First-principles data

DD-r2SCANH with spin-orbit coupling run on V2W2O11 (P-1) finished: DD-r2SCANH minimum direct gap minus fundamental gap = 0.00 eV
DFT-r2SCAN run on C1 Ir2 W2 (P6₃/mmc), (0001) facet finished: surface energy σ = 1.83 J/m²
DFT-r2SCAN run on O14 Ru4 Ta3 (P4₂/mnm) finished: formation energy with respect to competing phases = 35 meV per atom, DOS(E_F) = 0.43 per eV per atom
DFT-r2SCAN run on half-Heusler LiMgSb (F-43m), (110) facet finished: surface energy σ = 0.56 J/m²
DFT-r2SCAN run on Al2 Ni3 Sc1 (P-3m1) finished: magnetic moment per atom = 0.00 μB/atom
DFT-r2SCAN run on Be1 Li2 O2 (Ibam) finished: bulk modulus B_0 = 113 GPa
r2SCANh run on Ba23 Na1 O48 Tc1 W7 (F-43m) finished: formation enthalpy = -2.76 eV per atom
r2SCAN's harmonic phonons, and in part a learned potential's expansion of a structure that it relaxed and DFT didn't run on Ac1 O4 Ta1 (I4₁/a) finished: band-gap ZPR with r2SCAN phonons = -659 meV, ΔE_g(300 K) vs. the clamped-nuclei gap (r²SCAN phonons) = -944 meV, rate of band-gap change with temperature around 300 K, using r2SCAN lattice dynamics = -1.546 meV/K